Within r²SCAN, Ti$_2$Cr$_2$C$_3$ [C2/m] is found to have an E$_f$ of -0.54 eV/atom.